First-principles data

| formula | symmetry | method | reflectivity for light of wavelength 450 nm [%] | reflectivity for light of wavelength 550 nm [%] | reflectivity for light of wavelength 633 nm [%] | reflectivity for light of wavelength 650 nm [%] |
|---|---|---|---|---|---|---|
| MgRu4V3 | P4/mmm | r²SCAN | 64 | 66 | 64 | 63 |
| In5Sr2Zn3 | P-4m2 | r²SCAN | 67 | 61 | 64 | 64 |